DFT results

Compound, Space group, System, Functional, Calculated gap between filled and empty levels [eV]
chalcopyrite CuBS₂, -, "Cu-site Rh (Rh(Cu)), 1 in 8", DD-r2SCANH, 1.128
Ga₅AlP₃Sb₃, Pmm2, "neutral vacancy on the P sublattice (V(P)) (site 2 of 3), 24-atom cell", GGA-PBEsol, 0.000
In3AlN4, P3m1, "Sn substituting for Al (site 2 of 2), 12.5% Sn", LDA, 0.000
ordered In₀.₄Ga₀.₆As₀.₄Sb₀.₆, Cm, "As-site Sn (Sn(As)) (next to 4 Ga), 1 in 6", LDA, 0.000